{"formula": "ZnRu3SiGe", "sg": "I4/mmm, no. 139", "xc": "MACE-MPA-0 (machine-learned potential)", "remark": "doubtful: the cell and its end members may not have kept one structure", "ΔH_mix relative to Ru3ZnSi2 (P4/mmm) and Ru3ZnGe2 (P4/mmm) [meV/atom]": 9.037}